Task: estimate the DFT-PBEsol result for AlB2N3 (P3m1) (+1% uniaxial strain along [11-20]).
Answer: mean atomic volume 7.4 A^3/atom

Q: What does GFN1-xTB (tight binding) give for Ga5NAs4 (I-4, no. 82)?
A: The arithmetic mean of the Voigt and Reuss shear moduli is 32.81 GPa, the isotropic Young's modulus in the Voigt–Reuss–Hill (VRH) scheme is 83.67 GPa, the elastic constant C11 is 100.4 GPa, the elastic constant C12 is 39.39 GPa, the elastic constant C13 is 46.61 GPa and the elastic constant C33 is 92.39 GPa.